According to SCAN, a neutral Nb self-interstitial ($\mathrm{Nb_{i}}$) in trigonal C$_{3}$NbSi$_{2}$ (P3m1) (24-atom cell, from the pure elements) (remark: doubtful: it includes the strain energy of another functional's geometry) has a defect formation energy of 4.65 eV. At the GGA-PBE level, a neutral C interstitial in C16 Zr2Ni (I4/mcm) (24-atom cell, Ni-rich) shows a defect formation energy of 0.21 eV. According to LDA, a neutral Se-on-S antisite defect (SeS) (site 2 of 3) in trigonal Pb$_{6}$S$_{5}$Se (P$\bar{3}$m1) (36-atom cell, from the pure elements) has a defect formation energy of 0.23 eV. At the PET-OMat-S (machine-learned potential) level, a neutral Ti vacancy in TiTaC2 (R-3m) (28-atom cell, from the pure elements) shows a defect formation energy of 5.83 eV.